First-principles data

compound & system & functional & remark & solution energy (taking up NH3 and giving off H2O) [eV per N] & change on doping in the vacuum-level step (face near the dopants minus far face) [eV] \\
\hline
a free-standing (0001) film of 7 cation layers cut from α (corundum, R-3c) Al2O3 & indexed on a 4.8 × 4.8 × 13.0 Å cell, 2×2 cell, bare, doped with 2 N for O and 1 O vacancy per 78 Å² cell, dopants in the outermost cation layer & PBEsol on r²SCAN+rVV10 geometries & not checked against measurements & 3.866 & 0.58 \\